DFT results

| compound | case | method | remark | result |
|---|---|---|---|---|
| gas-phase ion-pair formation e⁻ + WCpH → WH⁺ + Cp⁻ + e⁻ | - | r2SCAN-D4//ωB97X-D3(BJ) | not checked against measurements | thermochemical threshold energy at 0 K 10.38 eV |
| amorphous In-Ga-Zn oxide (In:Ga:Zn = 1:3:6) | O atom (bonded to 1 Ga and 3 Zn; 3.96 Å from the defect) at an O vacancy holding two H (charge +2; as one H on metal and a hydroxyl; the missing O was bonded to 1 In, 1 Ga and 1 Zn; nearest metals Ga at 2.1 Å, Zn at 2.5 Å, In at 2.7 Å, Zn at 3.3 Å and Ga at 3.5 Å) | r²SCAN | not checked against measurements; a learned potential made the glass; without the cell's charged background, about 0.2 eV higher per unit of positive charge; with the core hole its sign may differ | initial-state O 1s binding-energy shift (relative to its element's mean in the defect-free film) 0.60 eV; initial-state O 1s binding-energy shift (relative to the same atom without the defect) 0.23 eV |
| Co_Al at the (101)[010] symmetric tilt grain boundary in θ-CuAl2 | substituting for Al 1.9 Å from the boundary plane, one solute atom per 0.92 nm² | r²SCAN | not checked against measurements; a lower structure of the clean boundary exists | segregation energy from a substitutional site in bulk CuAl2 (negative if bound) -0.15 eV |
| amorphous SiO2 with 4.1 OH per nm² | tricarbonyl(trimethylenemethane)ruthenium adsorbed, 1.45 nm² cell | HSE06-D3(BJ)//r2SCAN+rVV10 | not checked against measurements; one patch of a glass that a learned potential made; the reference surface relaxed to a lower form; the slab has a lower form | molecular adsorption energy (negative if bound) -0.93 eV |
| Ruddlesden-Popper Sr2TiO4 | (001) film at +2% biaxial strain, space group I4/mmm, the ideal Ruddlesden-Popper cell's axes a ≤ b | DFT-LDA | not checked against measurements | lattice constant a 3.911 Å; lattice constant b 3.911 Å; lattice constant c 12.221 Å; volume per formula unit 93.47 Å³; mean bond angle at the anions that join octahedra 180.0 degrees |
| aqueous conversion of [Ce(O2)(H2O)6]²⁺ (dodecahedral, singlet, ligand bound by 2 O) to [Ce(O2)(H2O)7]²⁺ (tricapped trigonal prismatic, singlet, ligand bound by 2 O) | balanced by liquid water; ligand, in any protonation state: peroxide | ωB97M-V/SMD//B3LYP-D4 with 12 explicit outer waters and a learned potential's vibrations | not checked against measurements; unsure by about 10 kJ/mol | standard Gibbs energy change at 25 °C 11.0 kJ/mol |
| polar orthorhombic (Pca21) ZrO2 with La on 3.12% of the cation sites and F on 1.56% of the anion sites | stress-free, one quasi-random Zr31LaO63F cell, uniform polarization reversal with the polar and spacer layers swapping roles | HSE06 on r2SCAN+rVV10 geometries | - | calculated band gap (at the transition state) 5.74 eV |
| the (22-43) twin boundary in WC-type TaN | - | r2SCAN + Landauer transport | this method missed its lab check on pure metals' clean boundaries; sensitive to the cell, as the crystal has few channels | specific resistance of one spin channel alone (spin up) 763 fΩ m²; specific resistance of one spin channel alone (spin down) 343 fΩ m² |